Calculated properties

compound & space group & case & method & remark & result \\
\hline
trigonal Sn$_2$SiS$_3$Se$_3$ & P3m1 & lattice fixed to that of Sn$_2$GeS$_3$Se$_3$ & r2SCAN+D3(BJ) & - & lowest optical phonon at the zone centre (negative if imaginary) 18.87 cm⁻¹ \\
cubic BaAsO$_3$ & Fm$\bar{3}$m & - & GGA-PBEsol & - & volume 12.9 Å³ per atom \\
monoclinic MgGe$_4$O$_9$ & C2 & - & HISS & - & mean electron mass 0.37 electron masses \\
Mn3Ga & Fm-3m & - & LDA & - & volume 11.0 Å³ per atom \\
orthorhombic AgPS & Pnma & - & r²SCAN & - & calculated smallest direct gap 0.489 eV \\
hexagonal Zn$_3$Si & P6$_3$/mmc & - & r2SCAN-L & doubtful: it relaxed to a cell whose proportions differ from the given one's by over 8% & volume 15.9 Å³ per atom \\
CuAgAl2S2Se2 & P1 & - & MACE-MPA-0 (machine-learned potential) & - & volume 22.0 Å³ per atom \\
trigonal Al$_5$InAs$_6$ & P$\bar{3}$1m & uniaxial [1$\bar{1}$00] strain of -2% & LDA & - & volume 18.5 Å³ per atom \\
trigonal In$_3$Al$_3$PN$_5$ & P3m1 & - & GGA-PBEsol & - & volume 14.1 Å³ per atom \\
rhombohedral SrCdAsI & R$\bar{3}$m & - & CAM-B3LYP & doubtful: the k-mesh, or the interpolation on it, may be too coarse & calculated band gap 4.42 eV \\
orthorhombic ordered MgSe$_{0.5}$S$_{0.5}$ & Pmc2$_1$ & - & r²SCAN & - & highest zone-centre vibration of the computed cell 345.5 cm⁻¹; energy of mixing from MgSe and MgS in the P63mc structure 4.695 meV/atom \\
orthorhombic La$_2$Fe$_2$MnRhSi$_4$ & C222 & - & r²SCAN & doubtful: the cell isn't fully relaxed & energy of formation -0.62 eV per atom \\
monoclinic In$_2$O$_3$ (indium oxide) & C2/m & uniaxial [100] strain of +1.5% & r²SCAN & - & energy relative to the unstrained cell 0.911 meV/atom; uniaxial stress, positive in tension 1.595 GPa \\
tetragonal MgLaNiSi$_2$ & I$\bar{4}$m2 & - & GGA-PBEsol & - & energy of formation -0.60 eV per atom \\
monoclinic SnGe$_2$Br$_6$ & C2/m & - & DD-RSH-CAM & - & calculated smallest direct gap 3.137 eV \\
tetragonal BaAg$_2$Si$_2$ & I4/mmm & +2% (110) biaxial strain & GGA-PBEsol & without LO-TO splitting & top optical phonon 319 cm⁻¹ \\